| Compound | Symmetry | Case | Method | Remark | E_surf [J/m²] |
|---|---|---|---|---|---|
| Y2Fe2CSn2 (0 1 0) surface | C2/m, No. 12 | 4.1-Å-thick slab | HSE06 | doubtful: it includes the strain energy of another functional's geometry | 1.52 |
| Pd2Ni (1 1 0) surface | Immm, No. 71 | 10.8-Å-thick slab | SOGGA | doubtful: it includes the strain energy of another functional's geometry | 1.91 |
| MgPdAuZn (1 1 0) surface | F-43m, No. 216 | 13.3-Å-thick slab | HSEsol | doubtful: it includes the strain energy of another functional's geometry | 1.17 |
| thortveitite-type manganese(II) pyroarsenate (1 1 0) surface | - | 10.4-Å-thick slab | BLYP+U | not the ground state; doubtful: it includes the strain energy of another functional's geometry | 0.22 |
| KLuO2 (11-20) surface | P6_3/mmc, No. 194 | 5.0-Å-thick slab | PBEsol | - | 1.26 |
| K2TeBr4I2 (0 0 1) surface | C2/m, No. 12 | 12.9-Å-thick slab | GAM | doubtful: it includes the strain energy of another functional's geometry | 0.07 |
| ZrTa2C3 (0 1 0) surface | C2/c, No. 15 | 14.3-Å-thick slab | PET-OMat-S (machine-learned potential) | - | 2.81 |
| Co3B | Pnma | (100) surface, 5.1 Å film | MACE-MPA-0 (machine-learned potential) | - | 2.76 |
| K4CdBi2 (11-20) surface | R-3m, No. 166 | 12.2-Å-thick slab | PBEsol | - | 0.24 |
| NaCuF3 | Pnma | (100) surface, 5.6 Å film | PBEsol | - | 0.35 |
| Ni2MnIn | Fm-3m | (110) surface, 6.3 Å film | AM05 | doubtful: it includes the strain energy of another functional's geometry | 1.85 |
| Sc2S2Se | Immm | (100) surface, 7.4 Å film | PBEsol | - | 0.98 |